Simulation summary

Calculations on V4WOs (space group Cmmm) with RPA@r2SCAN yield a formation energy of -0.3 eV per atom.